Calculated properties

Sc4PTeSeS (P2/m) by PET-OMAD-S (machine-learned potential) => compression modulus 89 GPa
orthorhombic Ag5Si (#38) by DFT-r2SCAN => density of states within about 0.2 eV of the Fermi energy 0.294 states/eV per atom
triclinic C4H6O2S2 (#2), at p = 6 GPa by r2SCAN+D3(BJ) => calculated smallest valence-to-conduction band gap at the same k-point 2.650 eV
orthorhombic GaAlSb2 (#25) by PET-OMAD-S+D3(BJ) (machine-learned potential) => atomic volume 27.9 Å3/atom
PbHg2Zn3Se6 (Pmm2), on the lattice of CdHg2Zn3Se6 by Hartree-Fock => median photon energy of the optical transitions 11.13 eV
trigonal BeS (#164) by r2SCAN+D3(BJ) => atomic volume 15.6 Å3/atom
rhombohedral Pb3ZnSTe3 (#160), lattice fixed to that of Hg3ZnSTe3 by DFT-r2SCAN => density of states within about 0.2 eV of the Fermi energy 0.140 states/eV per atom
Ba8Sn3GeP8 (P1), -2.4% biaxial strain in the (001) plane by HSEsol => calculated electronic band gap 0.72 eV
rhombohedral SrPdF6 (#148) by DFT-r2SCAN (remark: doubtful) => electron band mass 3.41 mₑ
hexagonal NbMoIr6 (#187) by PET-OMAD-S (machine-learned potential) => Hill shear modulus 178.7 GPa, modulus of elasticity (Hill average) 456.0 GPa, elastic stiffness c11 581.5 GPa, elastic stiffness c12 222.2 GPa, elastic stiffness c13 199.0 GPa, elastic stiffness c33 655.0 GPa
cubic Ta3Ag (#223) by DFT-HSE06 => atomic volume 17.7 Å3/atom
rhombohedral CrFe3 (#166) by DFT-PBEsol => formation enthalpy 0.06 eV atom⁻¹